formula  space group  theory  result
Mn2MgO4  No. 4  HSE06 hybrid DFT  calculated band gap 2.8 eV
η-Cu2Zr4O  -  r2SCAN meta-GGA  mean Bader basin volume (Zr) 16.6 Å³; mean Bader basin volume (Cu) 19.2 Å³; mean Bader basin volume (O) 10.5 Å³
Nd2MoC2  P42/mnm  r2SCAN meta-GGA  interband ε2 (3 eV) 13; interband ε2 (5 eV) 10
CuSbAsTe  No. 166  r2SCAN+rVV10  wavelength (dip in reflectance) 550 nm; reflectance (dip in reflectance) 29 %
MgCs2HF3  No. 71  HSE06 hybrid DFT  calculated band gap 5.7 eV
LaCuSnSe2S  Cmcm  r2SCAN meta-GGA  hole mass (along b) 1.0 m_e; hole mass (along a) 1.2 m_e; hole mass (along c) 3.1 m_e
Rb4Ce3US8  R-3m  r2SCAN+rVV10  electron mass (in the ab plane) 0.89 m_e; electron mass (along c) 0.92 m_e
Al7Sr8  No. 198  r2SCAN meta-GGA  density 2.85 g/cm³